Computed values

## SiH2I2* → SiHI2* + H* on the Ni-terminated δ-Ni2Si(100) surface (b < a < c setting) with 5.7 Cl/nm² preadsorbed, 1.05 nm² surface supercell
RPBE//rev-vdW-DF2 results
E_TS − E(separately adsorbed products): 0.81 eV
apparent activation energy relative to the gas-phase reactant: 0.24 eV
ΔΔE_TS (covered − clean, each vs. gas phase): 1.65 eV

## elementary step CH3OH* → CH2OH* + H* on C2H5-covered Ru(10-15) with 5.9 preadsorbed C2H5 per nm², 1.35 nm² surface supercell
rev-vdW-DF2 results
remark: this method missed its lab check on clean surfaces' barriers; the layer rearranges into a higher form than its reference, and a lower one may exist; the layer rearranges into a lower form than its reference; the layer has a lower arrangement that the search missed; the barrier may be too high, as the path starts above the reactants' lowest state; the search may have missed a lower arrangement of the layer
E_TS − E(separately adsorbed products): 1.11 eV

## reaction Si2H6* → 2 SiH3* on Ru/Si-terminated CsCl-type RuSi(110) precovered with 2.1 tmm per nm², 0.97 nm² cell, tmm: trimethylenemethane
optB88-vdW//rev-vdW-DF2 results
remark: the same calculation in rev-vdW-DF2 missed its lab check on clean surfaces' barriers
E_TS − E(separately adsorbed products): 1.17 eV
apparent activation energy relative to the gas-phase reactant: -1.66 eV
ΔΔE_TS (covered − clean, each vs. gas phase): 0.04 eV

## SiHCl3* → SiHCl2* + Cl* on Si-terminated IrSi(011) (b < a < c) with 19.1 Ir nm⁻² preadsorbed, 1.57 nm² surface supercell
r2SCAN+rVV10//rev-vdW-DF2 results
remark: the same calculation in rev-vdW-DF2 missed its lab check on clean surfaces' barriers; an adsorbed state may be short-lived; the surface itself rearranges; the saddle is mainly another motion than the bond's breaking
E_TS − E(separately adsorbed products): 1.74 eV

## the reaction N(CH3)2* → CH3NCH2* + H* on Si-terminated NbSi2(10-12) precovered with 5.9 N per nm², 1.53 nm² cell
r2SCAN+rVV10//rev-vdW-DF2 results
remark: the same calculation in rev-vdW-DF2 missed its lab check on clean surfaces' barriers; the surface itself rearranges; the layer rearranges into a lower form than its reference; the layer has a lower arrangement that the search missed; the barrier may be too low, as DFT didn't follow the whole path
E_TS − E(separately adsorbed products): 1.60 eV

## reaction SiH3Cl* → SiH2Cl* + H* on Si-terminated CoSi2(111) precovered with 2.7 Me-amd per nm², 1.49 nm² cell, Me-amd: N,N'-dimethylacetamidinate
r2SCAN+rVV10//rev-vdW-DF2 results
remark: the same calculation in rev-vdW-DF2 missed its lab check on clean surfaces' barriers; the layer rearranges into a lower form than its reference; the layer has a lower arrangement that the search missed; DFT didn't follow the whole path
E_TS − E(separately adsorbed products): 1.73 eV

## the reaction AlH(CH3)2* → AlH(CH3)* + CH3* on Al-terminated θ-CuAl2(001) precovered with 2.2 hfac per nm², 1.83 nm² cell, hfac: hexafluoroacetylacetonate
optB88-vdW//rev-vdW-DF2 results
remark: the same calculation in rev-vdW-DF2 missed its lab check on clean surfaces' barriers; the layer rearranges into a lower form than its reference; the surface itself rearranges; counts from the reactant's rearranged layer; the search may have missed a lower arrangement of the layer
E_TS − E(separately adsorbed products): 0.63 eV

## the reaction Rh(Me-amd)(CO)* → Rh(Me-amd)* + CO* on Si-terminated MnP-type RhSi(011) (axes b < a < c) precovered with 15.2 Si per nm², 1.58 nm² cell, Me-amd: N,N'-dimethylacetamidinate
optB88-vdW//rev-vdW-DF2 results
remark: the same calculation in rev-vdW-DF2 missed its lab check on clean surfaces' barriers; the surface itself rearranges; the barrier may be far too high, as the path may not begin at the reactant's lowest pose
E_TS − E(separately adsorbed products): 0.34 eV

## surface reaction SiH4(a) → SiH3(a) + H(a) on the Si termination of Mo3Si(110) in the presence of 17.7 preadsorbed Si atoms per nm², 1.35 nm² surface supercell
RPBE//rev-vdW-DF2 results
remark: the surface itself rearranges; the layer rearranges into a lower form than its reference; the saddle has no imaginary mode on a rigid slab; the search may have missed a lower arrangement of the layer
E_TS − E(separately adsorbed products): 1.52 eV

## H loss from SiH3Cl* to give SiH2Cl* and H* on the Si-terminated (112) facet of tetragonal-phase MoSi2 already carrying 6.5 Br adatoms per nm², 1.24 nm² surface supercell
optB88-vdW//rev-vdW-DF2 results
remark: the same calculation in rev-vdW-DF2 missed its lab check on clean surfaces' barriers; the surface itself rearranges; the layer rearranges into a higher form than its reference, and a lower one may exist; the layer has a lower arrangement that the search missed; the barrier may be too high, as the path starts above the reactants' lowest state
E_TS − E(separately adsorbed products): 0.92 eV

## Cl loss from adsorbed CoCl2 to give CoCl* and Cl* on the Al/Co termination of CoAl(110) in the presence of preadsorbed Co (17.6 atoms nm⁻²), 0.91 nm² surface supercell
RPBE//rev-vdW-DF2 results
remark: may include the slab's own magnetism; an adsorbed state may be short-lived; the barrier may be too high, as the path starts above the reactants' lowest state
E_TS − E(separately adsorbed products): 0.59 eV

## Ti(CH3)Cl(a) → TiCl(a) + CH3(a) on Al-terminated Al3Ti(110) with 5.7 adsorbed Al(CH3) per nm², 1.4 nm² surface supercell
rev-vdW-DF2 results
remark: this method missed its lab check on clean surfaces' barriers; the layer rearranges into a lower form than its reference; the layer has a lower arrangement that the search missed; the saddle has no imaginary mode on a rigid slab; the search may have missed a lower arrangement of the layer
E_TS − E(separately adsorbed products): 0.79 eV

## splitting of adsorbed H2 into 2 adsorbed hydrogen atoms on the molybdenum (110) surface carrying 12.5 CO species per square nanometer, 1.12 nm² surface supercell
rev-vdW-DF2 results
remark: this method missed its lab check on clean surfaces' barriers; getting through the layer probably has a higher barrier
E_TS − E(separately adsorbed products): 1.74 eV

## formation of Al(CH3)2* and H* from AlH(CH3)2* on the Al/Ir-terminated IrAl(110) slab with Cl preadsorbed at an areal density of 7.8 nm⁻², 1.02 nm² surface supercell
optB88-vdW//rev-vdW-DF2 results
remark: the same calculation in rev-vdW-DF2 missed its lab check on clean surfaces' barriers; the saddle has no imaginary mode on a rigid slab; the layer rearranges into a higher form than its reference, and a lower one may exist; the saddle is mainly another motion than the bond's breaking
E_TS − E(separately adsorbed products): 0.62 eV

## AlH(CH3)2* → AlH(CH3)* + CH3* over Al3Sc(111) terminated by Al and Sc, Cl precoverage 8.6 nm⁻², 1.16 nm² surface supercell
RPBE//rev-vdW-DF2 results
remark: an adsorbed state may be short-lived
E_TS − E(separately adsorbed products): 1.44 eV

## H loss from adsorbed SiH4 to give SiH3* and H* on the Co/Si termination of CoSi(100) after preadsorption of 3.4 CH2CHCH2/nm², 1.17 nm² surface supercell
optB88-vdW//rev-vdW-DF2 results
remark: the same calculation in rev-vdW-DF2 missed its lab check on clean surfaces' barriers; the layer rearranges into a higher form than its reference, and a lower one may exist
E_TS − E(separately adsorbed products): 0.25 eV
apparent activation energy relative to the gas-phase reactant: -0.53 eV

## the reaction SiH2I2* → SiHI2* + H* on Ni/Si-terminated NiSi(111) precovered with 1.9 Me-amd per nm², 1.54 nm² cell, Me-amd: N,N'-dimethylacetamidinate
r2SCAN+rVV10//rev-vdW-DF2 results
remark: the same calculation in rev-vdW-DF2 missed its lab check on clean surfaces' barriers; the layer rearranges into a higher form than its reference, and a lower one may exist; the search may have missed a lower arrangement of the layer; getting through the layer probably has a higher barrier; only an estimate, as no saddle converged
E_TS − E(separately adsorbed products): 1.45 eV
apparent activation energy relative to the gas-phase reactant: -0.58 eV

## elementary step H2O2* → OOH* + H* on O-covered Rh(111) with 11.9 preadsorbed O atoms per nm², 1.01 nm² surface supercell
optB88-vdW//rev-vdW-DF2 results
remark: the same calculation in rev-vdW-DF2 missed its lab check on clean surfaces' barriers; the layer rearranges into a higher form than its reference, and a lower one may exist; an adsorbed state may be short-lived
E_TS − E(separately adsorbed products): 0.11 eV

## SiH3Cl* → SiH3* + Cl* on Si-terminated PtSi(011) (b < a < c) with 5.1 F nm⁻² preadsorbed, 1.58 nm² surface supercell
r2SCAN+rVV10//rev-vdW-DF2 results
remark: the same calculation in rev-vdW-DF2 missed its lab check on clean surfaces' barriers; the surface itself rearranges; the layer rearranges into a higher form than its reference, and a lower one may exist
E_TS − E(separately adsorbed products): 1.36 eV

## TaCl* → Ta* + Cl* step on Si-terminated TaSi2(10-12) carrying a preadsorbed chlorine density of 5.2 per nm², 1.53 nm² surface supercell
optB88-vdW//rev-vdW-DF2 results
remark: the same calculation in rev-vdW-DF2 missed its lab check on clean surfaces' barriers; the surface itself rearranges; the barrier may be too high, as the path starts above the reactants' lowest state; the saddle has no imaginary mode on a rigid slab; the layer rearranges into a higher form than its reference, and a lower one may exist; the barrier may be too low, as DFT didn't follow the whole path
E_TS − E(separately adsorbed products): 2.02 eV

## reaction SiHCl3* → SiHCl2* + Cl* on Si-terminated NiSi2(111) precovered with 1.7 PF3 per nm², 1.15 nm² surface supercell
rev-vdW-DF2 results
remark: this method missed its lab check on clean surfaces' barriers; an adsorbed state may be short-lived; DFT didn't follow the whole path
E_TS − E(separately adsorbed products): 1.55 eV

## reaction C6H6* → cyclo[CCHCHCHCHCH]* + H* on Si-terminated tetragonal WSi2(112) precovered with 14.5 Si per nm², 1.24 nm² surface supercell
RPBE//rev-vdW-DF2 results
remark: the surface itself rearranges; the layer rearranges into a lower form than its reference; the search may have missed a lower arrangement of the layer
E_TS − E(separately adsorbed products): 1.82 eV

## AlH(CH3)2* dissociation to AlH(CH3)* and CH3* on the Al-terminated Al3Ta(110) surface at a precoverage of 17.9 Ta nm⁻², 1.4 nm² surface supercell
rev-vdW-DF2 results
remark: this method missed its lab check on clean surfaces' barriers; an adsorbed state may be short-lived; the barrier may be too high, as the path starts above the reactants' lowest state; further bonds break past the saddle
E_TS − E(separately adsorbed products): 0.92 eV